Calculated properties

Cu occupying Al sites at the coincidence-lattice interface of RuAl(110) against Ti-terminated TiN(111), one solute atom per 1.64 nm², matched at 13:21 surface cells, rotated by 11.3°, TiN strained by 1.7% and -1.2% | r2SCAN (remark: not checked against measurements; an idealized interface, with no sites tried inside the TiN; the conductor would break within itself first) | free-surface segregation energy from a substitutional site in bulk RuAl (negative if bound) (solute on the RuAl fracture surface) -0.28 eV